Simulation summary

crystal & space group & case & functional & result \\
\hline
Cu & Fm-3m & Mg-P pair (Mg on Cu's site and P on Cu's site), 108-site supercell, 4.40 Å apart, on lattice sites 4.37 Å apart, sharing 2 host neighbours & r2SCAN & change in total relaxation volume on association of the two defects 0.4 Å3; max. displacement of a matrix atom 0.06 Å; Bader charge on Mg 1.53 e; d_min(Mg-Cu) 2.57 Å; displacement of Mg from the ideal lattice site 0.01 Å; Bader charge on P -0.57 e \\
Mo & Im-3m & pair of substitutional tantalum (replacing molybdenum) and interstitial nitrogen atoms, 108-site cell, d_pair = 1.96 Å, 4 host neighbors in common, CN(N–Mo) = 5 & r2SCAN & change in total relaxation volume on association of the two defects 0.3 Å3; max. displacement of a matrix atom 0.36 Å; Bader charge on Ta 0.80 e; d_min(Ta-Mo) 2.64 Å; displacement of Ta from the ideal lattice site 0.35 Å; Bader charge on N -1.55 e \\
Ru & P63/mmc & pair of substitutional tungsten (replacing ruthenium) and interstitial nitrogen atoms, 96-site cell, d_pair = 2.02 Å, 4 host neighbors in common, CN(N–Ru) = 5 & r2SCAN & change in total relaxation volume on association of the two defects -0.2 Å3; max. displacement of a matrix atom 0.14 Å; Bader charge on W 1.05 e; d_min(W-Ru) 2.59 Å; displacement of W from the ideal lattice site 0.12 Å; Bader charge on N -1.19 e \\